Calculated properties

VNbO4 (P-421m), (100) surface, 4.7 Å film
functional: r²SCAN
surface energy per unit area: 1.12 J m-2

(11-20) Mo$_4$W$_3$Nb$_2$ surface (#164), 4.5 Å thin film
functional: HSE
remark: doubtful: it includes the strain energy of another functional's geometry
surface energy per unit area: 3.18 J m-2

InGaAsSb (P4mm), (110) surface, 16.1 Å film
functional: GGA-PBEsol
surface energy per unit area: 0.28 J m-2

(100) Pt$_2$CaGeSi surface (#129), 10.6 Å thin film
functional: PET-OMAD-S (machine-learned potential)
surface energy per unit area: 0.92 J m-2

(100) NbCs$_2$SeCl$_5$ surface (#107), 14.6 Å thin film
functional: HSE
surface energy per unit area: 0.07 J m-2

(11-20) AuInSb$_2$ surface (#156), 4.3 Å thin film
functional: r2SCAN+D4
remark: doubtful: it includes the strain energy of another functional's geometry
surface energy per unit area: 0.45 J m-2

(10-10) AlIn$_5$As$_6$ surface (#157), 12.7 Å thin film
functional: GGA-PBEsol
surface energy per unit area: 0.49 J m-2

(10-10) GaCuLa surface (#189), 12.2 Å thin film
functional: HSE
remark: doubtful: it includes the strain energy of another functional's geometry
surface energy per unit area: 1.00 J m-2

(101) CrSi surface (#129), 10.3 Å thin film
functional: GGA-PBEsol
surface energy per unit area: 2.94 J m-2

NbRhAu (I4mm), (110) surface, 7.1 Å film
functional: HISS
remark: doubtful: it includes the strain energy of another functional's geometry
surface energy per unit area: 1.78 J m-2

(001) RhNb surface (#51), 4.8 Å thin film
functional: GGA-PBEsol
surface energy per unit area: 2.32 J m-2

(11-20) GaCuPdBa surface (#160), 6.6 Å thin film
functional: GGA-PBEsol
surface energy per unit area: 0.89 J m-2

(001) MoZrGe surface (#62), 16.6 Å thin film
functional: HSE
remark: doubtful: it includes the strain energy of another functional's geometry
surface energy per unit area: 2.43 J m-2

(010) BiSnAu$_2$In surface (#12), 6.7 Å thin film
functional: HSE
remark: doubtful: it includes the strain energy of another functional's geometry
surface energy per unit area: 0.54 J m-2

(100) CuSrSF surface (#129), 17.5 Å thin film
functional: HSE
surface energy per unit area: 0.63 J m-2

(100) Pd$_2$SrSi$_2$ surface (#139), 4.3 Å thin film
functional: r²SCAN
surface energy per unit area: 1.07 J m-2

(100) Mo$_3$W$_2$V$_3$ surface (#71), 6.1 Å thin film
functional: vdW-DF3-opt2
remark: doubtful: it includes the strain energy of another functional's geometry
surface energy per unit area: 3.63 J m-2

(100) Pt$_2$LaMg$_2$ surface (#139), 4.1 Å thin film
functional: GGA-PBEsol
surface energy per unit area: 1.14 J m-2

(11-20) AgLaSeTe surface (#166), 11.8 Å thin film
functional: r²SCAN
surface energy per unit area: 0.45 J m-2

(11-20) Cu$_2$MgCaP$_2$ surface (#164), 3.9 Å thin film
functional: PET-OMAD-S (machine-learned potential)
surface energy per unit area: 0.99 J m-2

TaW2Mo4 (I4mm), (110) surface, 6.7 Å film
functional: r²SCAN
surface energy per unit area: 3.29 J m-2

(001) Au$_4$Pd$_4$Hf surface (#139), 5.8 Å thin film
functional: GGA-PBEsol
surface energy per unit area: 1.85 J m-2

(010) AlCuNi surface (#63), 11.7 Å thin film
functional: PET-OMat-S (machine-learned potential)
surface energy per unit area: 1.86 J m-2

(010) PdNb$_3$ surface (#65), 8.7 Å thin film
functional: HSE
remark: doubtful: it includes the strain energy of another functional's geometry
surface energy per unit area: 2.28 J m-2